DFT results

| Crystal | Symmetry | System | Functional | Remark | Result |
|---|---|---|---|---|---|
| SiS2 | P42/nmc | - | HSE06+D3(BJ) | - | hole mass (harmonic mean over directions) 0.883 m_e |
| ScOBr | Pmmn | - | r2SCAN+D3(BJ) | doubtful | hole mass (harmonic mean over directions) 1.593 m_e |
| MgSnZn2O4 | Cm | - | DFT (PBEsol) | doubtful | hole mass (harmonic mean over directions) 2.016 m_e |
| ordered W0.5Mo0.5S2 | Pc | isolated sheet, 1 layer | MS-PBEl | - | hole mass (harmonic mean over directions) 0.458 m_e |
| Ba2HgO3 | C2/c | - | r2SCAN meta-GGA | doubtful | hole mass (harmonic mean over directions) 3.714 m_e |
| Sn2PtS6 | C2/m | - | r2SCAN+D3(BJ) | - | hole mass (harmonic mean over directions) 0.865 m_e |
| HfSiGe5C7 | Cm | - | r2SCAN meta-GGA | - | hole mass (harmonic mean over directions) 0.685 m_e; energy of mixing from HfSi6C7 and HfGe6C7 in the Imm2 structure 6.059 meV/atom |
| MgV2Cl6 | C2/m | - | HSE06+D3(BJ) | not the ground state; doubtful | hole mass (harmonic mean over directions) 5.472 m_e |
| Mg4Te3S | Amm2 | - | WC+SOC | - | hole mass (harmonic mean over directions) 0.433 m_e |
| ordered Mg0.5Hg0.5Te | Pmn21 | - | r2SCAN meta-GGA | - | hole mass (harmonic mean over directions) 0.431 m_e; shear modulus (Hill average) 13.73 GPa; Young's modulus (Hill average) 36.84 GPa; Poisson's ratio (Hill average) 0.342; longitudinal speed of sound in a polycrystal 3.148 km/s; transverse speed of sound in a polycrystal 1.544 km/s |
| Mg6SeS2Te3 | P31m | - | r2SCAN meta-GGA | doubtful | hole mass (harmonic mean over directions) 0.515 m_e |
| AlN | - | - | DFT (PBEsol) | - | hole mass (harmonic mean over directions) 0.679 m_e; median energy of the optical transitions 8.598 eV |